Simulation summary

Q: What does GGA-PBEsol give for a (001)-oriented slab of Fe$_2$Ni$_3$ (slab thickness ca. 13 Å, Miller indices {110} in the underlying cubic lattice, Pt substitution at the outermost Ni positions)?
A: The magnetic moment is 1.48 μB per atom.

In experiments on Na3Sb (hexagonal, Na3As type, P63/mmc), the band gap is 1.1 eV (n-type).
Task: estimate the GGA-PBEsol result for the Zn$_\text{Na}$ defect (11-fold site) in hexagonal Na$_3$Sb (space group P6$_3$/mmc) (sublattice concentration 1/18).
Answer: computed widest gap near the Fermi level 0.278 eV and computed gap between filled and empty levels 0.000 eV

In the lab, BN (P63mc) shows a formation enthalpy of -262 kJ/mol (w-BN (wurtzitic), 298 K, derived from measured w-BN to h-BN transformation enthalpy, differential scanning calorimetry).
Task: estimate the MS2 result for w-BN (space group P63mc) (remark: doubtful: it includes the strain energy of another functional's geometry).
Answer: formation energy -1.28 eV per atom

Q: What does r²SCAN give for the Sc$_\text{Ti}$ defect (11-fold site) in omega-phase Ti (with 11.1% scandium)?
A: The lattice constant a is 4.613 Å, the lattice constant c is 2.868 Å, the mean distance from the doped site to its 11 nearest neighbours is 2.922 Å and the change in volume per atom is 3.442 %.